Calculated properties

formula  symmetry  method  remark  energy of mixing ΔE$_{mix}$ (reference states: CsF and CsCl, both in space group Fm-3m) [meV/atom]
Cs$_4$ClF$_3$  No. 221  r2SCAN meta-GGA  doubtful: it includes the strain energy of another functional's geometry  94.88